{"formula": "HfBi2CaO6", "sg": "No. 146", "case": "mobile electrons", "xc": "r2SCAN + spin-orbit coupling", "Seebeck coefficient at 300 K (doping 1e+18 per cm³) [μV/K]": -579, "Seebeck coefficient at 300 K (doping 1e+19 per cm³) [μV/K]": -382, "Seebeck coefficient at 300 K (doping 1e+20 per cm³) [μV/K]": -191, "Seebeck coefficient at 300 K (doping 1e+21 per cm³) [μV/K]": -51}
{"formula": "Cu2AgSbS4", "sg": "No. 121", "xc": "r²SCAN", "highest mode slope [cm-1/GPa]": 7.1, "highest mode Gruneisen parameter": 1.50, "least Gruneisen parameter of modes from 50 cm-1": 0.0, "bulk modulus [GPa]": 70}